Relaxed structures from a DFT study of a Si dangling bond (backed by two N and one O) near the interface of Si4O5N2 on Si(001)

They can include metastable forms and reference structures, such as a clean host or a free molecule. Learned potentials proposed many of the starting structures, and made any amorphous part.

A reaction's end (ClH7N22O55Si154), relaxed in r2SCAN:
239
Lattice="11.5491 0 0 0 11.5491 0 -0.5436 -0.5228 28.8671" pbc="T T T"
O 10.933 7.295 0.168
O 3.317 11.327 0.337
O 0.408 11.351 0.303
Si 10.314 11.422 0.502
Si 2.2 3.558 0.649
Si 9.31 3.844 0.56
O 5.142 6.025 0.594
Si 4.959 11.261 0.641
Si 4.575 7.539 0.662
Si 5.197 3.282 0.822
Si 9.49 7.452 1.011
Si 2.276 7.59 1.017
Si 1.856 11.353 1.126
Si 9.571 1.792 1.808
O 5.561 8.068 1.848
Si 5.475 5.233 2.033
Si 1.8 5.525 2.018
Si 9.565 9.583 1.962
Si 5.494 1.464 2.141
Si 1.845 1.83 2.232
Si 9.392 5.514 2.224
Si 5.545 9.662 2.291
Si 1.825 9.423 2.381
Si 7.594 1.722 3.261
Si 11.36 1.859 3.409
Si 7.398 5.601 3.407
Si 11.413 5.556 3.425
Si 7.628 9.65 3.388
Si 3.655 5.558 3.503
Si 11.347 9.456 3.515
Si 3.703 1.725 3.631
Si 3.697 9.564 3.739
Si 7.504 3.649 4.729
Si 7.507 7.605 4.698
Si 7.591 -0.067 4.813
Si 11.362 7.496 4.808
Si 11.37 11.448 4.78
Si 3.704 3.686 4.913
Si 11.385 3.701 4.857
Si 3.704 7.51 4.87
Si 3.648 11.446 5.048
Si 9.413 7.527 6.13
Si 9.484 -0.108 6.187
Si 1.752 3.68 6.232
Si 5.651 3.67 6.21
Si 9.42 3.698 6.157
Si 1.742 7.53 6.181
Si 5.648 7.551 6.177
Si 1.674 11.432 6.248
Si 5.665 11.424 6.215
Si 5.655 5.623 7.545
Si 9.425 5.626 7.534
Si 1.714 9.471 7.527
Si 5.624 9.478 7.543
Si 9.45 9.475 7.501
Si 1.731 1.777 7.604
Si 5.633 1.764 7.586
Si 9.46 1.79 7.563
Si 1.75 5.625 7.572
Si 3.686 1.749 8.912
Si 7.543 1.756 8.935
Si 11.372 1.775 8.946
Si 3.704 5.629 8.907
Si 7.539 5.626 8.942
Si 11.36 5.627 8.918
Si 3.654 9.492 8.861
Si 7.544 9.486 8.9
Si 11.363 9.481 8.893
Si 3.665 7.593 10.244
Si -0.168 -0.164 10.298
Si 3.664 -0.172 10.273
Si 7.53 -0.164 10.31
Si -0.167 3.689 10.281
Si 3.69 3.673 10.25
Si 7.528 3.677 10.267
Si -0.168 7.584 10.261
Si 7.537 7.579 10.27
Si 9.447 3.635 11.602
Si 1.776 3.654 11.625
Si 5.602 3.677 11.618
Si 1.752 7.556 11.643
Si 9.469 7.603 11.616
Si 5.588 7.655 11.598
Si 1.767 -0.174 11.675
Si 5.57 -0.164 11.65
Si 9.464 -0.158 11.668
Si 9.496 5.605 12.819
Si 5.542 5.688 12.831
Si 1.759 5.583 12.95
Si 1.75 1.751 13.049
Si 5.566 1.752 13.008
Si 9.448 1.754 13.044
Si 1.804 9.459 13.067
Si 5.619 9.519 13.097
Si 9.458 9.493 13.058
Si 7.53 5.755 14.009
Si -0.209 5.434 14.24
Si 3.697 5.666 14.293
Si -0.181 1.705 14.429
Si 7.485 1.715 14.371
Si 3.676 1.805 14.428
Si -0.15 9.415 14.391
Si 3.714 9.458 14.51
Si 7.564 9.624 14.492
Si 7.332 3.85 15.27
Si -0.122 7.358 15.523
Si 7.552 7.537 15.535
Si 3.609 3.802 15.735
Si -0.186 -0.24 15.799
Si 3.733 -0.11 15.809
Si -0.267 3.608 15.825
Si 3.734 7.472 15.849
Si 7.621 -0.026 16.049
Si 9.061 3.847 16.743
Si 5.622 4.44 16.778
Si 9.486 7.069 16.765
Si 5.798 6.796 16.873
Si 1.692 6.873 16.918
Si 1.744 0.163 17.019
H 1.732 1.662 17.038
Si 1.698 4.364 17.054
Si 5.578 -0.053 17.303
N 9.279 5.416 17.41
Si 9.679 -0.048 17.467
O 8.291 2.75 17.772
O 1.391 7.842 18.222
O 5.36 10.096 18.206
O 6.035 3.955 18.329
N 5.641 1.334 18.419
O 6.374 7.02 18.401
N 9.762 7.62 18.408
O 9.486 10.221 18.449
O 10.228 1.108 18.527
O 1.962 3.701 18.54
Si 6.887 2.595 18.6
Si 9.692 5.993 18.944
Si 1.835 -0.071 19.355
Si 9.396 8.93 19.415
O 11.119 5.429 19.462
Si 4.427 9.928 19.55
N 3.552 -0.13 19.603
O 3.434 8.628 19.6
Si 1.809 8.356 19.69
Si 4.528 1.299 19.783
Si 7.169 7.07 19.802
N 1.031 1.468 19.94
Si 10.855 1.305 20.032
Si 1.911 3.018 20.016
N 7.804 8.663 20.009
O 7.383 2.323 20.106
N 8.469 5.927 20.124
N 1.19 9.969 20.054
N 3.466 2.491 20.538
O 1.363 7.077 20.672
O 7.552 -0.299 20.793
Si 0.438 5.682 20.818
H 5.16 7.242 20.784
O 10.377 9.006 20.757
O 5.419 9.675 20.806
O 10.601 -0.029 20.903
O 10.134 2.483 20.887
O 5.984 6.753 20.894
O 1.314 4.274 20.965
Si 7.027 9.745 21.07
Si 7.031 1.187 21.232
Si -0.099 10.177 21.183
N 5.351 1.124 21.333
Si 9.008 5.654 21.739
H 5.586 5.411 21.773
N 10.747 5.877 22.029
H 2.878 0.533 22.077
Si 3.874 1.612 22.066
O 8.636 4.159 22.212
Si 9.245 2.669 22.259
O 7.987 1.65 22.45
Cl 5.174 4.432 22.556
O 8.106 6.702 22.579
O 7.338 9.279 22.601
O 0.543 10.357 22.671
Si 7.239 7.833 23.335
O 5.645 7.487 23.417
O 3.944 2.012 23.647
O 10.174 2.446 23.552
H 1.321 4.806 23.712
Si 10.961 6.173 23.721
O 10.794 7.762 24.063
Si 1.012 10.885 24.163
H 6.996 4.491 24.317
N 0.864 5.48 24.311
O 2.521 -0.086 24.378
O 3.234 8.11 24.363
O 9.654 5.548 24.472
O 0.061 0.558 24.611
Si 4.712 7.539 24.733
Si 3.585 1.025 24.922
Si 10.497 1.677 24.932
N 7.849 7.769 24.937
N 0.879 9.487 25.136
N 7.117 4.971 25.201
Si 8.391 6.099 25.334
Si 10.904 8.761 25.343
O 4.919 0.261 25.433
O 4.605 6.065 25.431
O 9.795 9.929 25.434
O 9.221 0.936 25.603
Si 2.198 8.514 25.567
N 5.386 8.648 25.856
O 11.024 2.794 25.962
Si 1.356 5.558 25.967
N 7.284 10.568 26.037
O 3.041 1.95 26.135
Si 7.07 8.847 26.056
Si 5.742 5.168 26.198
O 1.82 7.083 26.235
Si 8.911 11.032 26.246
O 2.48 4.47 26.388
Si 5.941 -0.071 26.665
O 10.885 7.918 26.718
O 2.958 9.395 26.679
N 5.101 3.687 26.803
Si 3.409 3.291 27.009
N 0.01 5.26 27.006
N 8.876 6.165 26.959
Si 4.455 9.124 27.198
O 6.501 1.313 27.3
Si -0.389 3.619 27.338
Si 10.468 6.516 27.43
O 6.303 6.041 27.462
O 7.469 8.394 27.572
O 9.241 11.026 27.838
Si 6.083 2.763 27.929
N 5.109 10.559 27.901
Si 7.639 6.808 27.968
O 0.722 2.833 28.199
O 4.378 7.907 28.241
O 9.886 3.589 28.299
O 7.431 3.458 28.491
H 1.218 7.314 28.528
N 3.192 2.986 28.726

A reaction's end (ClH7N22O55Si154), relaxed in r2SCAN:
239
Lattice="11.5491 0 0 0 11.5491 0 -0.5436 -0.5228 28.8671" pbc="T T T"
O 10.93 7.305 0.172
O 3.315 11.33 0.337
O 0.406 11.353 0.304
Si 10.312 11.423 0.504
Si 2.203 3.559 0.647
Si 9.31 3.847 0.565
O 5.155 6.032 0.593
Si 4.957 11.267 0.643
Si 4.574 7.541 0.668
Si 5.202 3.287 0.824
Si 9.486 7.452 1.017
Si 2.275 7.588 1.018
Si 1.854 11.354 1.127
Si 9.567 1.794 1.81
O 5.557 8.073 1.855
Si 5.478 5.238 2.035
Si 1.797 5.524 2.018
Si 9.559 9.585 1.964
Si 5.492 1.469 2.144
Si 1.842 1.833 2.23
Si 9.39 5.514 2.229
Si 5.542 9.667 2.295
Si 1.822 9.423 2.38
Si 7.591 1.724 3.264
Si 11.358 1.861 3.41
Si 7.397 5.604 3.413
Si 11.411 5.556 3.428
Si 7.624 9.653 3.393
Si 3.653 5.56 3.502
Si 11.344 9.456 3.515
Si 3.699 1.729 3.631
Si 3.692 9.567 3.741
Si 7.5 3.651 4.733
Si 7.502 7.608 4.703
Si 7.586 -0.064 4.817
Si 11.358 7.497 4.81
Si 11.365 11.45 4.78
Si 3.7 3.689 4.914
Si 11.381 3.702 4.859
Si 3.7 7.511 4.87
Si 3.642 11.45 5.048
Si 9.409 7.529 6.134
Si 9.479 -0.107 6.189
Si 1.748 3.682 6.234
Si 5.645 3.671 6.212
Si 9.416 3.699 6.161
Si 1.737 7.531 6.183
Si 5.642 7.552 6.18
Si 1.669 11.434 6.249
Si 5.659 11.426 6.217
Si 5.647 5.624 7.55
Si 9.418 5.626 7.538
Si 1.709 9.473 7.528
Si 5.616 9.479 7.545
Si 9.444 9.476 7.504
Si 1.725 1.779 7.606
Si 5.625 1.765 7.589
Si 9.454 1.791 7.566
Si 1.744 5.626 7.574
Si 3.678 1.75 8.915
Si 7.535 1.756 8.937
Si 11.366 1.776 8.948
Si 3.695 5.629 8.913
Si 7.532 5.625 8.946
Si 11.354 5.628 8.921
Si 3.647 9.493 8.864
Si 7.536 9.486 8.901
Si 11.357 9.482 8.894
Si 3.656 7.594 10.247
Si -0.175 -0.163 10.299
Si 3.656 -0.171 10.276
Si 7.52 -0.164 10.311
Si -0.174 3.688 10.284
Si 3.679 3.672 10.257
Si 7.519 3.676 10.271
Si -0.176 7.585 10.262
Si 7.528 7.58 10.272
Si 9.44 3.633 11.605
Si 1.764 3.651 11.634
Si 5.592 3.677 11.622
Si 1.742 7.557 11.646
Si 9.461 7.604 11.616
Si 5.579 7.656 11.6
Si 1.759 -0.175 11.678
Si 5.561 -0.163 11.654
Si 9.456 -0.159 11.665
Si 9.489 5.605 12.818
Si 5.53 5.688 12.834
Si 9.44 1.749 13.045
Si 5.555 1.752 13.014
Si 1.746 5.584 12.953
Si 1.737 1.745 13.059
Si 1.794 9.46 13.071
Si 5.606 9.52 13.1
Si 9.449 9.495 13.058
Si 7.522 5.757 14.004
Si -0.221 5.44 14.245
Si 3.684 5.667 14.295
Si -0.197 1.69 14.44
Si 7.478 1.716 14.372
Si 3.665 1.805 14.437
Si -0.162 9.412 14.393
Si 3.702 9.45 14.516
Si 7.555 9.627 14.49
Si 7.333 3.853 15.269
Si -0.13 7.364 15.532
Si 7.538 7.54 15.529
Si 3.594 3.805 15.739
Si -0.207 -0.257 15.819
Si 3.72 -0.115 15.814
Si -0.273 3.603 15.818
Si 3.712 7.466 15.859
Si 7.607 -0.023 16.05
Si 9.067 3.857 16.736
Si 5.617 4.441 16.763
Si 9.471 7.086 16.759
Si 5.787 6.79 16.861
Si 1.673 6.859 16.938
Si 1.73 0.156 17.025
H 1.712 1.653 17.033
Si 1.674 4.366 17.054
Si 5.566 -0.051 17.308
N 9.297 5.427 17.404
Si 9.648 -0.06 17.49
O 8.295 2.76 17.768
O 1.351 7.838 18.231
O 5.358 10.112 18.233
O 6.027 3.956 18.325
N 5.632 1.345 18.416
O 6.428 7.021 18.371
N 9.739 7.64 18.41
O 10.222 1.095 18.542
O 1.908 3.64 18.52
O 9.385 10.232 18.493
Si 6.889 2.598 18.588
O 3.596 5.846 18.85
Si 9.731 6.005 18.931
H 3.981 5.052 19.242
H 4.022 6.565 19.334
Si 1.822 -0.063 19.363
O 11.163 5.461 19.447
Si 9.346 8.922 19.442
N 3.54 -0.105 19.622
O 3.4 8.666 19.569
Si 4.413 9.945 19.568
Si 1.783 8.369 19.688
Si 4.523 1.32 19.78
Si 7.182 6.996 19.791
Si 10.844 1.31 20.046
N 1.023 1.466 19.969
Si 1.889 3.021 20.018
O 7.394 2.308 20.091
N 8.523 5.907 20.117
N 7.758 8.606 20.068
N 1.161 9.983 20.058
N 3.471 2.538 20.548
O 1.342 7.12 20.706
O 7.532 -0.32 20.797
Si 0.455 5.704 20.82
O 10.341 9.022 20.773
O 5.384 9.699 20.84
O 10.576 -0.013 20.929
O 10.129 2.504 20.89
O 1.322 4.288 20.965
Cl 5.672 6.277 20.981
Si 6.989 9.73 21.095
Si 7.037 1.177 21.22
Si -0.124 10.188 21.191
N 5.355 1.166 21.331
Si 9.023 5.659 21.743
N 10.758 5.866 22.034
H 2.874 0.558 22.081
Si 3.873 1.629 22.065
O 8.613 4.171 22.233
Si 9.237 2.682 22.259
O 7.985 1.653 22.44
O 8.139 6.745 22.564
O 7.329 9.303 22.632
O 0.532 10.371 22.676
Si 7.27 7.852 23.358
O 5.683 7.495 23.453
O 3.962 2.055 23.639
O 10.163 2.458 23.555
Si 10.97 6.176 23.723
H 1.231 4.707 23.762
O 10.818 7.763 24.069
Si 1.012 10.904 24.162
H 7.074 4.422 24.338
N 0.873 5.477 24.312
O 2.523 -0.054 24.363
O 3.248 8.126 24.364
O 9.656 5.554 24.469
O 0.064 0.578 24.615
Si 4.722 7.548 24.74
Si 3.593 1.051 24.912
Si 10.493 1.689 24.934
N 7.876 7.778 24.957
N 0.886 9.506 25.137
N 7.114 4.984 25.177
Si 8.4 6.104 25.339
Si 10.913 8.771 25.346
O 4.922 0.28 25.427
O 4.603 6.054 25.401
O 9.803 9.94 25.431
O 9.219 0.944 25.604
Si 2.205 8.528 25.561
N 5.395 8.642 25.874
O 11.013 2.812 25.963
Si 1.359 5.567 25.97
N 7.285 10.57 26.041
O 3.042 1.97 26.125
Si 7.078 8.85 26.072
Si 5.741 5.168 26.182
O 1.814 7.097 26.219
Si 8.914 11.038 26.246
O 2.487 4.486 26.396
Si 5.94 -0.064 26.663
O 10.881 7.927 26.72
O 2.964 9.402 26.679
N 5.107 3.691 26.798
Si 3.412 3.302 27.012
N 0.016 5.27 27.015
N 8.881 6.157 26.965
Si 4.457 9.129 27.207
O 6.503 1.319 27.297
Si -0.385 3.628 27.343
O 6.304 6.054 27.433
Si 10.471 6.524 27.435
O 7.48 8.396 27.586
O 9.243 11.031 27.837
Si 6.088 2.769 27.93
N 5.109 10.568 27.901
Si 7.64 6.805 27.97
O 0.734 2.836 28.188
O 4.375 7.913 28.25
O 9.899 3.594 28.315
O 7.44 3.465 28.48
H 1.223 7.313 28.527
N 3.198 2.992 28.726

A reaction's end (ClH7N22O55Si154), relaxed in r2SCAN:
239
Lattice="11.5491 0 0 0 11.5491 0 -0.5436 -0.5228 28.8671" pbc="T T T"
O 10.925 7.31 0.152
O 3.315 11.332 0.343
O 0.406 11.354 0.305
Si 10.312 11.425 0.503
Si 9.309 3.847 0.563
O 5.138 6.031 0.591
Si 4.957 11.268 0.65
Si 2.198 3.56 0.654
Si 4.568 7.544 0.661
Si 5.194 3.284 0.828
Si 9.488 7.457 1.008
Si 2.27 7.594 1.024
Si 1.853 11.356 1.131
Si 9.569 1.795 1.811
O 5.556 8.073 1.845
Si 5.473 5.24 2.031
Si 1.798 5.527 2.023
Si 9.563 9.586 1.963
Si 5.492 1.469 2.15
Si 1.841 1.834 2.236
Si 9.394 5.519 2.222
Si 5.543 9.665 2.295
Si 1.823 9.428 2.387
Si 7.594 1.725 3.265
Si 11.357 1.862 3.413
Si 7.399 5.605 3.405
Si 11.412 5.559 3.429
Si 7.626 9.652 3.39
Si 3.655 5.561 3.505
Si 11.344 9.459 3.518
Si 3.699 1.728 3.636
Si 3.696 9.567 3.743
Si 7.503 3.654 4.729
Si 7.505 7.607 4.699
Si 7.589 -0.065 4.816
Si 11.36 7.498 4.811
Si 11.367 11.451 4.783
Si 3.703 3.69 4.916
Si 11.383 3.704 4.859
Si 3.703 7.513 4.872
Si 3.646 11.449 5.052
Si 9.411 7.53 6.132
Si 9.481 -0.106 6.191
Si 1.75 3.683 6.234
Si 5.65 3.673 6.211
Si 9.418 3.701 6.16
Si 1.74 7.533 6.183
Si 5.647 7.554 6.179
Si 5.664 11.426 6.218
Si 1.671 11.434 6.251
Si 5.654 5.625 7.547
Si 9.423 5.628 7.537
Si 1.712 9.473 7.529
Si 5.622 9.48 7.545
Si 9.448 9.476 7.503
Si 1.729 1.78 7.606
Si 5.631 1.767 7.587
Si 9.458 1.793 7.565
Si 1.748 5.628 7.574
Si 3.684 1.751 8.913
Si 7.541 1.758 8.937
Si 11.37 1.778 8.948
Si 3.702 5.631 8.908
Si 7.537 5.628 8.943
Si 11.358 5.629 8.92
Si 3.652 9.494 8.862
Si 7.542 9.487 8.902
Si 11.361 9.483 8.895
Si 3.664 7.595 10.245
Si -0.17 -0.162 10.3
Si 3.663 -0.17 10.274
Si 7.528 -0.162 10.311
Si -0.169 3.692 10.284
Si 3.688 3.674 10.251
Si 7.526 3.679 10.269
Si -0.17 7.585 10.263
Si 7.536 7.58 10.271
Si 9.444 3.637 11.604
Si 1.775 3.655 11.625
Si 5.6 3.679 11.619
Si 1.75 7.557 11.644
Si 9.467 7.604 11.617
Si 5.586 7.657 11.598
Si 1.766 -0.173 11.676
Si 5.568 -0.163 11.651
Si 9.462 -0.157 11.669
Si 9.493 5.607 12.822
Si 5.54 5.69 12.832
Si 1.748 1.752 13.048
Si 5.565 1.753 13.007
Si 9.446 1.756 13.045
Si 1.758 5.584 12.95
Si 1.804 9.46 13.068
Si 5.617 9.521 13.097
Si 9.455 9.493 13.06
Si 7.526 5.759 14.013
Si -0.21 5.434 14.239
Si 3.697 5.667 14.294
Si -0.183 1.706 14.429
Si 7.483 1.716 14.371
Si 3.675 1.806 14.426
Si -0.151 9.415 14.39
Si 3.713 9.456 14.511
Si 7.561 9.625 14.493
Si 7.331 3.852 15.27
Si -0.122 7.358 15.52
Si 7.546 7.54 15.542
Si 3.611 3.802 15.733
Si -0.188 -0.239 15.798
Si 3.732 -0.109 15.805
Si -0.266 3.609 15.825
Si 3.735 7.47 15.853
Si 7.618 -0.025 16.049
Si 9.062 3.851 16.74
Si 5.623 4.436 16.781
Si 9.485 7.075 16.761
Si 5.796 6.792 16.885
Si 1.69 6.87 16.917
Si 1.743 0.16 17.015
H 1.731 1.658 17.036
Si 1.702 4.36 17.053
Si 5.574 -0.054 17.302
N 9.277 5.422 17.405
Si 9.677 -0.045 17.466
O 8.295 2.751 17.767
O 1.383 7.837 18.22
O 5.35 10.092 18.197
O 6.037 3.946 18.331
N 5.641 1.33 18.42
O 6.356 7.003 18.418
N 9.764 7.627 18.402
O 10.227 1.11 18.527
O 1.977 3.687 18.533
O 9.483 10.226 18.45
Si 6.893 2.588 18.598
Si 9.695 6.001 18.938
Si 1.834 -0.074 19.35
O 11.12 5.43 19.449
Si 9.393 8.932 19.415
Si 4.42 9.927 19.544
N 3.55 -0.126 19.602
O 3.426 8.629 19.588
Si 1.803 8.352 19.687
Si 4.528 1.302 19.784
Si 7.164 7.064 19.817
N 1.031 1.461 19.936
Si 10.854 1.303 20.031
Si 1.907 3.01 20.011
N 7.805 8.662 20.007
O 7.399 2.301 20.098
N 8.482 5.931 20.122
N 1.187 9.968 20.051
N 3.463 2.49 20.551
H 5.121 6.971 20.656
O 1.349 7.076 20.669
O 7.556 -0.317 20.818
Si 0.429 5.676 20.81
O 10.376 9.008 20.756
O 5.407 9.704 20.802
O 10.6 -0.028 20.906
O 10.135 2.483 20.887
O 1.288 4.258 20.946
O 6.022 6.782 20.934
Si 7.011 9.727 21.069
Si 7.04 1.174 21.232
Si -0.1 10.177 21.181
N 5.359 1.145 21.333
Si 9.008 5.647 21.732
N 10.745 5.873 22.028
H 2.891 0.513 22.087
Si 3.873 1.602 22.07
O 8.627 4.154 22.217
Si 9.248 2.666 22.258
Cl 3.838 5.151 22.333
O 7.986 1.652 22.452
O 8.111 6.684 22.592
O 7.287 9.25 22.606
H 4.804 5.958 22.666
O 0.548 10.358 22.668
Si 7.219 7.803 23.33
O 5.624 7.415 23.448
O 3.962 2.02 23.644
O 10.17 2.442 23.554
H 1.614 5.377 23.674
Si 10.954 6.19 23.72
O 10.737 7.79 24.015
Si 1.013 10.882 24.162
N 0.858 5.523 24.337
O 2.518 -0.077 24.382
H 7.069 4.366 24.373
O 3.221 8.1 24.388
O 9.669 5.546 24.494
O 0.054 0.546 24.613
Si 4.695 7.536 24.774
Si 3.584 1.038 24.921
Si 10.496 1.672 24.931
N 7.825 7.759 24.937
N 0.87 9.475 25.128
N 7.099 4.973 25.18
Si 8.385 6.097 25.329
Si 10.886 8.76 25.314
O 4.915 0.273 25.442
O 9.783 9.929 25.435
O 4.591 6.056 25.454
O 9.215 0.937 25.601
Si 2.187 8.515 25.595
N 5.378 8.658 25.864
O 11.021 2.782 25.968
Si 1.353 5.575 25.99
N 7.277 10.569 26.039
O 3.033 1.963 26.13
Si 7.065 8.849 26.056
Si 5.736 5.156 26.203
Si 8.905 11.035 26.247
O 1.854 7.088 26.296
O 2.479 4.487 26.415
Si 5.939 -0.065 26.67
O 10.88 7.894 26.675
O 2.952 9.423 26.682
N 5.101 3.678 26.807
Si 3.403 3.296 27.015
N -0.004 5.255 27
N 8.862 6.159 26.956
Si 4.445 9.141 27.207
O 6.508 1.314 27.307
Si -0.392 3.612 27.337
Si 10.455 6.511 27.417
O 6.297 6.043 27.454
O 7.466 8.394 27.571
O 9.238 11.027 27.839
Si 6.082 2.76 27.939
N 5.108 10.569 27.909
Si 7.632 6.807 27.968
O 0.721 2.836 28.204
O 4.367 7.917 28.241
O 9.882 3.586 28.297
O 7.427 3.464 28.496
H 1.202 7.322 28.541
N 3.191 2.984 28.731

A reaction's end (ClH7N22O55Si154), relaxed in HSE06:
239
Lattice="11.5491 0 0 0 11.5491 0 -0.5436 -0.5228 28.8671" pbc="T T T"
O 10.931 7.308 0.155
O 0.4 11.354 0.332
O 3.31 11.324 0.361
Si 10.309 11.424 0.527
Si 9.311 3.833 0.57
O 5.14 6.037 0.614
Si 2.201 3.564 0.662
Si 4.568 7.546 0.688
Si 4.95 11.262 0.653
Si 5.182 3.291 0.834
Si 9.497 7.454 1.009
Si 2.272 7.587 1.052
Si 1.85 11.354 1.147
Si 9.574 1.793 1.833
O 5.558 8.075 1.869
Si 5.47 5.241 2.047
Si 1.805 5.521 2.045
Si 9.567 9.581 1.977
Si 5.488 1.47 2.15
Si 1.848 1.835 2.246
Si 9.399 5.515 2.224
Si 5.542 9.667 2.307
Si 1.822 9.426 2.403
Si 7.591 1.723 3.27
Si 11.364 1.863 3.425
Si 7.404 5.602 3.412
Si 11.412 5.555 3.439
Si 7.628 9.65 3.399
Si 3.657 5.562 3.521
Si 11.344 9.457 3.533
Si 3.704 1.728 3.645
Si 3.697 9.569 3.754
Si 7.506 3.651 4.735
Si 7.508 7.605 4.705
Si 7.591 -0.065 4.821
Si 11.362 7.495 4.819
Si 11.37 11.451 4.79
Si 3.709 3.688 4.925
Si 11.386 3.704 4.87
Si 3.705 7.514 4.882
Si 3.649 11.451 5.061
Si 9.413 7.528 6.138
Si 9.484 -0.105 6.194
Si 1.755 3.684 6.24
Si 5.655 3.672 6.218
Si 9.419 3.7 6.165
Si 1.742 7.532 6.189
Si 5.651 7.553 6.185
Si 5.668 11.426 6.222
Si 1.674 11.434 6.254
Si 9.425 5.627 7.54
Si 1.716 9.474 7.53
Si 5.626 9.48 7.548
Si 9.451 9.477 7.504
Si 1.733 1.779 7.606
Si 5.635 1.766 7.591
Si 9.461 1.793 7.569
Si 1.752 5.628 7.578
Si 5.656 5.625 7.552
Si 3.686 1.751 8.912
Si 7.544 1.757 8.938
Si 11.375 1.777 8.946
Si 3.704 5.631 8.912
Si 7.54 5.628 8.946
Si 11.361 5.63 8.921
Si 3.655 9.495 8.861
Si 7.547 9.489 8.903
Si 11.365 9.485 8.893
Si 3.665 7.597 10.243
Si -0.165 -0.161 10.296
Si 3.665 -0.169 10.273
Si 7.532 -0.162 10.311
Si -0.162 3.69 10.279
Si 3.688 3.673 10.25
Si 7.529 3.678 10.267
Si -0.165 7.588 10.259
Si 7.54 7.582 10.27
Si 5.571 -0.16 11.647
Si 9.453 3.631 11.594
Si 1.776 3.655 11.627
Si 5.601 3.677 11.611
Si 1.752 7.561 11.642
Si 9.473 7.608 11.612
Si 5.588 7.662 11.592
Si 1.768 -0.171 11.674
Si 9.469 -0.154 11.664
Si 9.511 5.603 12.8
Si 5.541 5.69 12.815
Si 1.763 5.589 12.947
Si 1.747 1.751 13.05
Si 5.567 1.755 13.002
Si 9.451 1.756 13.04
Si 1.804 9.463 13.066
Si 5.618 9.524 13.091
Si 9.46 9.499 13.053
Si 7.539 5.753 13.97
Si -0.205 5.438 14.233
Si 3.706 5.672 14.284
Si -0.185 1.699 14.434
Si 7.487 1.721 14.362
Si 3.677 1.807 14.42
Si -0.15 9.417 14.388
Si 3.714 9.46 14.505
Si 7.564 9.638 14.478
Si 7.345 3.862 15.251
Si -0.126 7.36 15.519
Si 7.558 7.533 15.481
Si 3.618 3.807 15.717
Si -0.203 -0.247 15.808
Si 3.725 -0.105 15.801
Si -0.259 3.613 15.813
Si 3.738 7.472 15.842
Si 7.608 -0.014 16.041
Si 9.073 3.863 16.726
Si 9.471 7.08 16.749
Si 5.632 4.444 16.754
Si 5.819 6.795 16.829
Si 1.694 6.869 16.905
Si 1.735 0.179 17.003
H 1.716 1.679 16.994
Si 1.711 4.363 17.036
Si 5.561 -0.033 17.302
N 9.301 5.428 17.398
Si 9.648 -0.053 17.478
O 8.296 2.755 17.738
O 1.383 7.829 18.21
O 5.356 10.132 18.218
O 6.052 3.959 18.3
O 6.511 7.051 18.3
N 5.625 1.363 18.402
N 9.721 7.647 18.392
O 10.22 1.093 18.535
O 1.989 3.685 18.514
O 9.38 10.234 18.467
Si 6.896 2.597 18.571
Si 9.714 6.018 18.927
Si 1.828 -0.05 19.337
O 11.146 5.484 19.444
Si 9.34 8.934 19.426
O 3.402 8.691 19.55
N 3.542 -0.085 19.599
Si 4.413 9.963 19.552
Si 1.799 8.382 19.662
Si 4.525 1.339 19.773
Si 7.18 7.017 19.761
N 1.026 1.482 19.924
Si 10.852 1.312 20.033
Si 1.9 3.028 19.997
N 1.168 9.992 20.027
O 7.408 2.289 20.064
N 8.512 5.925 20.115
N 7.758 8.621 20.063
N 3.46 2.53 20.568
O 1.365 7.114 20.668
O 10.353 9.034 20.739
O 7.537 -0.323 20.824
Si 0.441 5.714 20.813
Cl 5.597 6.316 20.838
O 5.38 9.721 20.822
O 10.605 -0.01 20.916
O 10.139 2.489 20.895
O 1.303 4.293 20.914
Si 6.98 9.73 21.097
Si 7.041 1.181 21.21
Si -0.108 10.187 21.171
N 5.36 1.177 21.311
Si 9.02 5.671 21.738
H 3.313 4.965 21.99
N 10.755 5.905 22.029
H 2.904 0.499 22.072
Si 3.873 1.596 22.063
O 8.648 4.173 22.217
Si 9.247 2.679 22.261
H 3.36 6.454 22.315
O 7.975 1.675 22.428
O 8.091 6.718 22.558
O 7.289 9.276 22.628
O 3.169 5.595 22.699
O 0.553 10.353 22.654
O 5.643 7.465 23.45
Si 7.228 7.827 23.353
O 3.964 2.021 23.632
O 10.145 2.431 23.568
H 1.629 5.48 23.69
Si 10.954 6.204 23.731
O 10.728 7.802 24.026
Si 1.01 10.878 24.152
N 0.843 5.53 24.347
O 2.506 -0.056 24.368
H 7.054 4.41 24.359
O 3.233 8.09 24.387
O 9.652 5.562 24.472
O 0.036 0.531 24.599
Si 4.712 7.522 24.762
Si 3.583 1.043 24.915
Si 10.489 1.658 24.939
N 7.837 7.764 24.951
N 0.88 9.469 25.118
N 7.112 4.972 25.195
Si 8.387 6.103 25.336
Si 10.894 8.759 25.328
O 4.905 0.264 25.438
O 4.615 6.051 25.454
O 9.79 9.921 25.479
O 9.216 0.922 25.62
Si 2.195 8.501 25.59
N 5.377 8.64 25.88
O 11.024 2.759 25.98
Si 1.343 5.569 25.989
O 3.049 1.975 26.121
Si 7.06 8.844 26.073
N 7.273 10.563 26.059
Si 5.748 5.158 26.213
O 1.859 7.079 26.294
Si 8.902 11.027 26.276
O 2.473 4.486 26.418
Si 5.923 -0.074 26.673
O 10.903 7.882 26.68
O 2.953 9.406 26.681
N 5.104 3.685 26.819
Si 3.405 3.305 27.016
N -0.007 5.242 27.006
N 8.873 6.163 26.959
Si 4.442 9.126 27.215
O 6.476 1.308 27.31
Si -0.397 3.601 27.343
Si 10.464 6.506 27.422
O 6.314 6.031 27.47
O 7.467 8.387 27.582
Si 6.072 2.755 27.947
N 5.095 10.56 27.913
O 9.228 11.029 27.868
Si 7.645 6.805 27.971
O 0.708 2.839 28.229
O 9.87 3.568 28.292
O 4.357 7.924 28.272
O 7.42 3.43 28.523
H 1.215 7.298 28.562
N 3.186 2.991 28.731
